DFT results

AlLi$_3$O$_4$Sr in P$\bar{1}$
functional: HSE06
calculated minimum direct band gap: 6.35 eV

FeLi$_2$O$_2$ in P4$_2$/nmc
functional: r2SCAN+U
V/N: 9.9 Å3/atom

As$_2$HfNi$_4$ (111) surface in P4$_2$/mnm, ISPIN = 1
functional: r2SCAN
surface energy γ: 1.58 J/m^2

Ti2Pd5 in C2/c, (101) surface
functional: r2SCAN
surface energy γ: 1.87 J/m^2

CsLuO$_2$ in P6$_3$/mmc
functional: the study of doping limits (r2SCAN, against HSE06's band edges)
p-type doping limit relative to the valence band maximum: 0.24 eV
n-type doping limit below the conduction band minimum: 1.21 eV

Mo$_7$S$_{61}$Se$_5$W$_2$ in P1
functional: HSE06+D3
calculated minimum direct band gap: 2.37 eV
calculated E$_g$ (with SOC): 2.29 eV
mass per unit volume: 3.17 g cm⁻³
energy relative to the most stable decomposition products: 41 meV atom⁻¹

NaNbO$_3$ (sodium niobate) in Cc
functional: r2SCAN
mass per unit volume: 3.59 g cm⁻³
cohesion energy: 5.89 eV per atom
experimental value: NaNbO3 (orthorhombic, Pbcm): density 4.55 g/cm³

PbCu2SiS4 in Pmn21
functional: HSE06
calculated minimum direct band gap: 2.54 eV
calculated E$_g$ (with SOC): 1.67 eV
mass per unit volume: 4.87 g cm⁻³
energy relative to the most stable decomposition products: 22 meV atom⁻¹
experimental value: PbCu2SiS4 (α, trigonal): band gap 1.69 eV, density 5.0664 g/cm³ (calculated from X-ray cell)

KNa3SiO4 in P-1, (101) surface
functional: r2SCAN
surface energy γ: 0.50 J/m^2

Cu$_9$MnRbS$_{13}$Sb$_4$Zn in C2
functional: HSE06
remark: the magnetic order is undecided
largest local moment: 4.26 μB
μ$_{0M}$: 0.10 T
ferromagnetic stabilization energy relative to the lowest competing magnetic order: -0.2 meV per magnetic atom

Li$_2$GeO$_3$ (lithium metagermanate) in C2/m
functional: r2SCANh
heat of formation: -2.15 eV per atom

HfN$_2$Sc in P6$_3$/mmc
functional: r2SCAN
remark: the magnetic order is undecided
magnetic moment per atom: 0.05 μ_B/atom